compound & case & theory & remark & electronic reaction energy ΔE_r [eV] & reaction Gibbs energy at 200 °C with all gaseous species at partial pressures of 1 bar [eV] & reaction Gibbs energy at 300 °C with all gaseous species at partial pressures of 1 bar [eV] & reaction Gibbs energy at 400 °C with all gaseous species at partial pressures of 1 bar [eV] \\
\hline
reaction W((CH3)3CN)2(N(CH3)2)2(g) → W(s) + 2 CH3C(CH2)CH3(g) + 2 C2H2(g) + 5 H2(g) + 2 N2(g) & - & r2SCAN+rVV10//rev-vdW-DF2 & this method missed its lab check, putting depositions too far uphill & 9.60 & 1.34 & -0.07 & -1.49 \\
reaction Cu(hfac)(cod)(g) + 13/2 H2O2(g) → Cu(s) + cyclo[CH2CHCHCH2CHCHCHCH](g) + 5 CO2(g) + 5 H2O(g) + 6 HF(g) & cod: 1,5-cyclooctadiene, hfac: hexafluoroacetylacetonate & r2SCAN+rVV10//rev-vdW-DF2 & this method missed its lab check, putting depositions too far uphill & -21.07 & -28.04 & -29.39 & -30.73 \\
reaction TiI4(g) + 10 SiH2I2(g) → TiSi2(s) + 8 SiHI3(g) + 6 H2(g) & - & rev-vdW-DF2 & this method missed its lab check, putting depositions too far uphill & -0.37 & -1.55 & -1.76 & -1.99 \\